Calculated properties

amorphous InGaZnO4 (cooled at 270 K/ps), In atom (bonded to 5 O at 2.04 to 2.27 Å), defect-free, quenched sample 3
functional: LAK on r²SCAN geometries
remark: such values missed their lab check, which had only other elements; a learned potential made the glass; the sign means little, as η is near 1
¹¹⁵In C_Q: 242 MHz

clean W(110) surface, reaction Ru(tmm)(CO)3 → Ru(tmm)(CO)2* + CO* (Ru(tmm)(CO)3 = tricarbonyl(trimethylenemethane)ruthenium) at a full inhibitor layer of pyridine (bound by pyridine → C5H4N* + ½ H2; 4.7 per nm²), 1.48 nm² cell, gas at 10 Pa
functional: transition-state theory on rev-vdW-DF2//r²SCAN+rVV10
remark: not checked against measurements; a higher saddle may lie on the way; an unconfirmed saddle; the inhibitors move aside, over an unknown barrier; with estimated vibrations
log10 of the first-order rate constant for reaction of the adsorbed species, in s⁻¹, at 250 °C: -13.8